Computed values

With BLYP, we obtain for Ti<sub>2</sub>Mo<sub>3</sub> in No. 166 a formation energy of -0.18 eV/atom. With PET-OMat-S (machine-learned potential), we obtain for Y<sub>2</sub>ScGaN<sub>4</sub> in No. 166 a formation energy of -1.33 eV/atom. With BLYP, we obtain for D019 Ti<sub>3</sub>Al (remark: doubtful: it includes the strain energy of another functional's geometry) a formation energy of -0.27 eV/atom. As measured, Ti3Al (P63/mmc) has a formation enthalpy of -23.5 kcal/mol (298 K). With PBEsol, we obtain for cubic CoSe2 in Pa-3 a formation energy of -0.38 eV/atom. When it is measured, the formation enthalpy is -92.5 kJ/mol, or -0.32 eV/atom (298.15 K, from cell measurements at 343 to 431 K, electrochemical cell). Calculations on MgCdBeS<sub>3</sub> in No. 156 with PBEsol yield a formation energy of -0.93 eV/atom. With r2SCAN, we obtain for ZrTaNb<sub>2</sub>N<sub>4</sub> in No. 187 a formation energy of -1.42 eV/atom. With PBEsol, we obtain for IrCuAl in P3m1 a formation energy of -0.20 eV/atom. Calculations on MoCoAgCu in F-43m with PET-OMat-S (machine-learned potential) yield a formation energy of 0.41 eV/atom.